Relaxed structures from a DFT study of the recoil ejection of Cl from the surface of Si0.5Ge0.5(100)-(2×1), with one H on each dimer atom, then modified (H replaced by Cl: 1.6 per nm²)

They can include metastable forms, forms that only their symmetry keeps from distorting, and reference structures, such as a clean host or a free molecule. Many lattices were held, and may come from another functional. Learned potentials proposed many of the starting structures, and made any amorphous part.

A slab (2 Cl, 28 Ge, 22 H and 28 Si atoms), relaxed in r2SCAN with the first 32 atoms held:
80
Lattice="11.0667 0 0 0 11.0667 0 0 0 25" pbc="T T F"
H 3.598 0.842 2.015
H 9.121 0.841 2.006
H 4.704 1.916 2.021
H 10.257 1.954 2.036
H 0.807 3.582 2.037
H 6.372 3.599 2.017
H 1.93 4.685 2.029
H 7.483 4.721 2.046
H 9.133 6.326 2.044
H 3.584 6.371 2
H 4.724 7.489 2.036
H 10.237 7.505 2.044
H 0.831 9.102 2.049
H 6.342 9.119 2.042
H 1.928 10.234 2.017
H 7.467 10.225 2.018
Ge 2.767 0 2.959
Ge 8.3 0 2.959
Si 0 2.767 2.959
Ge 5.533 2.767 2.959
Ge 2.767 5.533 2.959
Si 8.3 5.533 2.959
Si 0 8.3 2.959
Si 5.533 8.3 2.959
Si 1.383 1.383 4.343
Ge 6.917 1.383 4.343
Si 4.15 4.15 4.343
Ge 9.683 4.15 4.343
Si 1.383 6.917 4.343
Si 6.917 6.917 4.343
Ge 4.15 9.683 4.343
Ge 9.683 9.683 4.343
Si 2.72 2.81 5.67
Si 0.052 5.513 5.704
Ge 5.537 5.531 5.727
Ge 2.754 8.277 5.748
Si 8.26 8.299 5.689
Si 5.549 11.047 5.722
Ge 0.003 0.041 5.765
Ge 8.335 2.739 5.791
Ge 4.113 1.39 6.988
Ge 9.665 6.897 6.994
Si 1.366 4.125 7.135
Si 6.939 4.162 7.074
Si 1.401 9.702 7.073
Si 9.721 1.397 7.234
Ge 4.164 6.916 7.23
Ge 6.909 9.662 7.178
Ge 5.527 2.779 8.38
Si 8.277 5.548 8.376
Ge 11.043 8.329 8.379
Si 2.769 11.065 8.373
Si 0.038 2.762 8.586
Ge 2.729 5.488 8.624
Ge 8.343 11.063 8.646
Si 5.536 8.303 8.656
Si 1.455 1.289 9.839
Si 4.077 9.77 9.85
Ge 6.836 1.446 9.949
Ge 9.63 4.228 9.869
Si 6.987 6.841 9.866
Ge 1.294 6.992 9.94
Si 9.777 9.615 9.936
Ge 4.224 4.081 9.974
Si 4.99 0.46 11.111
Si 6.067 5.084 11.144
Si 10.523 6.055 11.14
Ge 8.791 7.792 11.147
Si 0.508 10.596 11.091
Ge 3.249 2.184 11.171
Ge 7.776 3.327 11.196
Ge 2.265 8.88 11.152
H 5.72 5.503 12.531
H 0.164 11.015 12.479
H 2.843 2.5 12.625
H 8.194 2.973 12.639
H 8.387 8.139 12.593
H 2.674 8.529 12.597
Cl 5.501 10.923 13.034
Cl 11.009 5.495 13.081
